PBEsol run on ZnGaNO in Pmc21, (010) surface, 5.6 Å film finished: surface energy = 1.32 J/m2
r2SCAN run on MgCd4Se5 in I-4 finished: hole mass (harmonic mean over directions) = 0.315 m_e
HSE06 run on Y3Co2Ni in P4/mmm finished: net magnetic moment = 0.22 μB/atom
r2SCAN+D3(BJ) run on silver(I) tricyanomethanide (AgC4N3) in Ima2, atomically thin sheet, 2 layers thick finished: mean electron effective mass = 1.69 m_e